Simulation summary

[HSE06] Pb2LaTaO6 [C2/m]: mean distance d_avg of the 5 nearest atoms from the Pb site = 2.594 angstrom
[PBEsol] monoclinic lead bismuth tantalum oxide Pb2BiTaO6 [C2/m, #12]: mean distance d_avg of the 5 nearest atoms from the Pb site = 2.551 angstrom